DFT results

optB88-vdW predicts that the (110) surface of BaSr4Ca8 in C2/m (15.5 Å film) (remark: doubtful: it includes the strain energy of another functional's geometry) has a γ<sub>surf</sub> of 0.52 J/m².
PBEsol predicts that ordered In<sub>0.5</sub>Ga<sub>0.5</sub>Sb in P3m1 has a C44 of 19.58 GPa, a Poisson's ratio from the Hill-averaged bulk and shear moduli of 0.279, a longitudinal wave speed c<sub>L</sub> in a polycrystal of 3.718 km/s, a transverse sound velocity v<sub>t</sub> of the polycrystalline aggregate of 2.059 km/s and a Debye temperature from elastic constants of 216.1 K.
TM gives a Co atom occupying a vanadium lattice site in beta-O<sub>7</sub>V<sub>2</sub>Zn<sub>2</sub> in C2/m (16.7% Co-doped) a total magnetization of the cell of 2 Bohr magnetons and a largest atomic spin magnetic moment of 1.446 Bohr magnetons.
r2SCAN predicts that the (11-20) surface plane of Cs<sub>2</sub>H<sub>6</sub>MnNa in P-3m1 (t<sub>film</sub> = 9.3 Å) has an ionization potential (IP) of 1.78 eV.